DFT results

SiI3OCH(CH2N(CH3)2)(CH3) adsorbed on Si-terminated NiSi2(111)
functional: optB88-vdW//rev-vdW-DF2
remark: the same calculation in rev-vdW-DF2 missed its lab check on binding energies
harmonic-oscillator adsorption free energy at 10 Pa, 200 °C: 0.09 eV
harmonic-oscillator adsorption free energy at 10 Pa, 300 °C: 0.41 eV
harmonic-oscillator adsorption free energy at 10 Pa, 400 °C: 0.73 eV